amorphous mixed oxide of indium, gallium and zinc in the atomic proportions 2:3:1, Ga atom (bonded to 5 O; 3.55 Å from the defect) at an O vacancy (charge 0; the missing O was bonded to 2 In, 1 Ga and 1 Zn; nearest metals In at 1.9 Å, Ga at 2.2 Å, Zn at 2.4 Å, In at 2.8 Å and Ga at 3.5 Å)
functional: r2SCAN
remark: such values missed their lab check; a learned potential made the glass
quadrupole coupling C_Q of ⁷¹Ga: -23.8 MHz
field-gradient asymmetry η: 0.30

amorphous Ga2O3, Ga atom (bonded to 4 O; 3.88 Å from the defect) at interstitial H (charge -1; as a hydroxyl; nearest metals Ga at 2.5 Å, Ga at 2.6 Å, Ga at 2.9 Å, Ga at 3.2 Å and Ga at 3.2 Å)
functional: r2SCAN
remark: such values missed their lab check; a learned potential made the glass; it may ionize in a larger cell; metals trap two of the electrons
quadrupole coupling C_Q of ⁷¹Ga: -18.8 MHz
field-gradient asymmetry η: 0.57

In-Ga-O in the amorphous phase (In:Ga at. ratio 1:5), Ga atom (neighbours O at 1.83, 1.83 and 1.88 Å; H at 1.52 Å; nearest metal Ga at 2.78 Å; 1.52 Å from the defect) at interstitial H (charge -1; as H on metal; nearest metals Ga at 1.5 Å, In at 2.3 Å, Ga at 2.3 Å, Ga at 3.5 Å and Ga at 3.5 Å)
functional: LAK on r²SCAN geometries
remark: such values missed their lab check; a learned potential made the glass; usually not the lowest form at this charge; includes a lasting rearrangement of the glass; the sign means little, as η is near 1
quadrupole coupling C_Q of ⁷¹Ga: -25.9 MHz
field-gradient asymmetry η: 0.93

amorphous mixed oxide of indium, gallium and zinc in the atomic proportions 1:4:1, Ga atom (bonded to 4 O; 3.04 Å from the defect) at interstitial H (charge +1; as a hydroxyl; nearest metals Ga at 2.3 Å, In at 2.8 Å, Ga at 3.0 Å, Zn at 3.1 Å and Ga at 3.2 Å)
functional: HSE06 on r²SCAN geometries
remark: such values missed their lab check; a learned potential made the glass; includes a lasting rearrangement of the glass
quadrupole coupling C_Q of ⁷¹Ga: 13.6 MHz

amorphous InGaZnO₄ (a-InGaZnO₄), Ga atom (bonded to 4 O; 2.98 Å from the defect) at an O vacancy holding one H (charge -1; as H on metal; the missing O was bonded to 2 In and 2 Zn; nearest metals Zn at 1.8 Å, Zn at 2.0 Å, In at 2.1 Å, In at 2.6 Å and Zn at 3.8 Å)
functional: r2SCAN
remark: such values missed their lab check; a learned potential made the glass; it may ionize in a larger cell; metals trap two of the electrons, and in HSE06 such forms are almost never as stable as charge +1
quadrupole coupling C_Q of ⁷¹Ga: -20.4 MHz
field-gradient asymmetry η: 0.55

amorphous Ga-Zn oxide (Ga:Zn = 1:5), Ga atom (bonded to 4 O at 1.83 to 1.89 Å), defect-free, quenched sample 4
functional: LAK on r²SCAN geometries
remark: such values missed their lab check; a learned potential made the glass
quadrupole coupling C_Q of ⁷¹Ga: 15.1 MHz

Ga-Zn-O in the amorphous phase (Ga:Zn at. ratio 5:1), Ga atom (bonded to 5 O; 3.56 Å from the defect) at interstitial H (charge +1; as a hydroxyl; nearest metals Ga at 2.3 Å, Ga at 2.8 Å, Ga at 2.9 Å, Zn at 2.9 Å and Ga at 3.1 Å)
functional: LAK on r²SCAN geometries
remark: such values missed their lab check; a learned potential made the glass
quadrupole coupling C_Q of ⁷¹Ga: 25.2 MHz

In-Ga-O in the amorphous phase (In:Ga at. ratio 1:1), Ga atom (with a share of the trapped electrons; neighbours O at 1.86, 1.89 and 1.95 Å; nearest metal In at 2.95 Å; 1.62 Å from the defect) at an O vacancy (charge 0; the missing O was bonded to 2 In and 1 Ga; nearest metals Ga at 1.6 Å, In at 2.0 Å, In at 2.3 Å, In at 3.6 Å and In at 3.7 Å)
functional: HSE06 on r²SCAN geometries
remark: such values missed their lab check; a learned potential made the glass
quadrupole coupling C_Q of ⁷¹Ga: -17.0 MHz
field-gradient asymmetry η: 0.69